DFT results

Within PBE, the cubic PdSe2(001) surface (9.4-Å-thick slab) is found to have an E_surf of 0.21 J m⁻².
Within PBE, orthorhombic NbTaO5 [Pmc2_1] is found to have a V/N of 17.7 Å^3/atom.
Within r2SCAN, the orthorhombic Ru2ThB2(001) surface [Fddd] (5.0-Å-thick slab) is found to have an electron work function of 3.13 eV.
Within PBEsol, monoclinic AlGa3PAs3 [Pm] is found to have a unit-cell parameter a of 5.598 Å, a b of 3.970 Å and a c of 7.944 Å.
The neutral Li interstitial (Li_i) in tetragonal HfSi5N8 [I-4] (relative to the pure elements, supercell of 28 atoms) was studied in PBEsol, where its E_f equals 2.63 eV.
the o-HfO2(100) surface [Pca2_1] (10.4-Å-thick slab) was studied in HSE06@PBE, where its calculated lowest direct band-gap energy E_dir equals 5.997 eV. Experimentally, bulk HfO2 (phase not stated) has a smallest direct gap of 5.9 eV.
Within r2SCAN, the vacancy-ordered double perovskite PtCs2Br6(110) surface [Fm-3m] (7.8-Å-thick slab) is found to have an E_surf of 0.12 J m⁻².
Within PET-OMat-S (machine-learned potential), the orthorhombic AlGa2Sb3(010) surface [Imm2] (6.5-Å-thick slab) is found to have an E_surf of 0.46 J m⁻².
Within HSE06, the (10-10) surface of ScAlN2 [R-3m] (5.3 Å film) is found to have an IP of 5.06 eV.
Within mBJ, a neutral Sn monovacancy (V_Sn) (site 3 of 6) in monoclinic Sn3Si2 [Cm] (30-atom host supercell) is found to have a calculated highest occupied to lowest unoccupied eigenvalue gap of 0.000 eV.
A neutral Se-on-Na antisite in NaSbSSe [R3m] (28-atom cell, from the pure elements) was studied in PBE (remark: doubtful), where its E_f equals 2.91 eV.
Within PBEsol, monoclinic MoW2ReTe8 [Pm] (remark: doubtful: it includes the strain energy of another functional's geometry) is found to have an enthalpy of mixing ΔH_mix from the Pm end members W3MoTe8 and Re3MoTe8 of -1.520 meV per atom.
Within PET-OMat-S (machine-learned potential), cubic AlGaAu [F-43m] is found to have a polycrystalline shear modulus in the Voigt-Reuss-Hill approximation of 13.87 GPa, an isotropic Young's modulus in the Voigt–Reuss–Hill (VRH) scheme of 39.44 GPa, an elastic stiffness c11 of 93.40 GPa, an elastic stiffness c12 of 79.26 GPa, an elastic stiffness c44 of 21.73 GPa and a Poisson's ratio νH in the Hill approximation of 0.422.
Within PBE+D3(BJ), Si4O7N [P1] (middle pair) is found to have a net spin magnetic moment per cell of 2 Bohr magnetons and a maximum local spin moment of 0.914 Bohr magnetons.
A sheet of 4H-SnS2 [P6_3mc] (1 layer thick) was studied in PBE+D2, where its conduction band minimum below the vacuum level equals 5.19 eV. As measured, SnS2 (P-3m1) has an electron affinity of 4.2 eV.
Within rigid-ion Morse (force field), the ilmenite-type TiZnO3(0001) surface [R-3] (18.4-Å-thick slab) is found to have an E_surf of 0.98 J m⁻².
Substitutional Ba on the La site (Ba_La) in monoclinic NbLaO4 (1 out of 4) was studied in r2SCAN, where its net spin magnetic moment per cell equals 0.999 Bohr magnetons and its maximum local spin moment equals 0.092 Bohr magnetons.
Within PBEsol, substitutional In on the Sn site (In_Sn) in rock-salt SnTe (1 out of 16) is found to have a unit-cell parameter a of 6.281 Å, an average distance from the dopant site to its 6 nearest neighbors of 3.164 Å and a ΔV/V (per-atom volumes) of 0.134 %.
The neutral Cu interstitial (Cu_i) in tetragonal NbFeBa2O6 [P4/mmm] (relative to the pure elements, supercell of 30 atoms) was studied in WC (remark: not the ground state; doubtful: it includes the strain energy of another functional's geometry), where its E_f equals 3.95 eV.
Within PBEsol, orthorhombic TiHf2C3 [Immm] is found to have a heat of formation of -0.94 eV per atom.
Within PBEsol, the (11-20) surface of Cs2TiCl3Br3 [R3m] (11.1 Å film) is found to have an E_surf of 0.09 J m⁻².
Within PBE+D3(BJ), YTaBr2Cl6 [P1] (remark: doubtful) is found to have a hole effective mass (harmonic mean over directions) of 2.358 m_e.
the anti-CdI2-type Ti2O(11-20) surface (7.4-Å-thick slab) was studied in PBE, where its E_surf equals 2.14 J m⁻².
Substitutional Si on the Ga site (Si_Ga) in trigonal GaSb [P3m1] (1 out of 18) was studied in r2SCAN (remark: doubtful), where its substitutional energy equals 1.39 eV.